{"formula": "alpha-quartz GeO2", "sg": "P3221", "case": "(0001) surface, 5.7 Å film", "xc": "HSEsol", "ionization potential [eV]": 9.4}
{"formula": "trigonal antimony triiodide", "case": "two-dimensional structure, number of layers: 2", "xc": "PBE+D3(BJ)", "ionization potential [eV]": 6.0}